First-principles data

* 4H-SiC, complex formed by a C interstitial and Sc substituting for Si (C_i–Sc_Si), 4H polytype, charge 0, spin 1/2, on the quasi-cubic site of Si, about Cs symmetry, nucleus: Sc with 6 C at 2.09 to 2.61 Å, part of the defect, 2.34 Å from the atom with the most spin: HSE06 (remark: transition-metal guests' couplings missed their lab check) isotropic ⁴⁵Sc hyperfine coupling a -32.7 MHz, axial ⁴⁵Sc hyperfine coupling b (A∥ = a + 2b) 8.11 MHz
* MgO (Fm-3m), Ga on Mg's site next to Sc on Mg's site, charge -1, spin 1/2, about C2v symmetry, nucleus: Sc with 6 O at 2.15 to 2.32 Å, part of the defect and with the most spin: HSE06 (remark: transition-metal guests' couplings missed their lab check; the orbital term is left out, and may be large) isotropic ⁴⁵Sc hyperfine coupling a -94.6 MHz, axial ⁴⁵Sc hyperfine coupling b (A∥ = a + 2b) -35.5 MHz
* wurtzite AlN (P63mc, No. 186), complex formed by Sc substituting for Al and S substituting for N (ScAl–SN), charge 0, spin 1/2, about Cs symmetry, nucleus: Sc with 4 N at 2.05 to 2.46 Å and 1 S at 2.39 Å, part of the defect and with the most spin: DD-PBE0 on HSE06 geometries (remark: transition-metal guests' couplings missed their lab check; the orbital term is left out, and may be large) isotropic ⁴⁵Sc hyperfine coupling a -66.9 MHz, axial ⁴⁵Sc hyperfine coupling b (A∥ = a + 2b) -24.5 MHz